First-principles data

## rhombohedral perovskite LaAlO3, Be substitutional on La (Be_La)
DD-RSH-CAM results
remark: the carriers may be the host's own; a charge may not be stable; this method missed its lab check
most positive stable charge state: 1 e

## rhombohedral Bi2Te3 [R-3m], interstitial K
DD-RSH-CAM results
remark: a lower state may be missing; this method missed its lab check
most positive stable charge state: 1 e
minimum stable charge state: 0.00 e

## monoclinic As2Se3 [#14], Co substitutional on As (Co_As), on the 4e site with 3 Se neighbours at a mean 2.42 Å
r2SCAN+rVV10 with HSE06 band edges results
remark: a further charge may be stable; this method missed its lab check
most positive stable charge state: 1 e
minimum stable charge state: -1 e

## Si2CN4 [#41], Nb substitutional on C (Nb_C)
r2SCAN with HSE06 band edges results
remark: this method missed its lab check
most positive stable charge state: 2 e

## rutile MgF2 [#136], Ir substitutional on Mg (Ir_Mg)
r2SCAN with HSE06 band edges results
most positive stable charge state: 2 e

## ferroelectric LiNbO3, Cd substitutional on Nb (Cd_Nb)
r2SCAN with HSE06 band edges results
remark: a further charge may be stable
most positive stable charge state: 3 e
minimum stable charge state: -3 e

## ordered Ga0.875Al0.125As [#216], K substitutional on Ga (K_Ga), an ordered alloy, on the 24g site with 4 As neighbours at a mean 2.46 Å
DD-RSH-CAM results
remark: a further charge may be stable
most positive stable charge state: 0.00 e
minimum stable charge state: -2 e

## wurtzite BeO, Rh substitutional on Be (Rh_Be)
r2SCAN with HSE06 band edges results
remark: the carriers may be the host's own; a charge may not be stable; a further charge may be stable
most positive stable charge state: 3 e

## ordered PbZr0.5Ti0.5O3 [#160], Se substitutional on O (Se_O), on the 9b site with 1 Ti + 1 Zr neighbours at a mean 2.05 Å
r2SCAN with HSE06 band edges results
remark: a lower state may be missing; a further charge may be stable
most positive stable charge state: 6 e
minimum stable charge state: 0.00 e

## α-quartz GeO2, Ag substitutional on Ge (Ag_Ge)
HSE06 results
remark: a further charge may be stable
most positive stable charge state: 3 e
minimum stable charge state: -3 e

## ordered In0.5Al0.5P [#115], Te substitutional on P (Te_P)
DD-RSH-CAM results
remark: a further charge may be stable; this method missed its lab check
most positive stable charge state: 1 e
minimum stable charge state: 0.00 e

## rhombohedral BaTiO3 [R3m], Zn on Ti's site
r2SCAN with HSE06 band edges results
remark: a further charge may be stable
most positive stable charge state: 0.00 e
minimum stable charge state: -2 e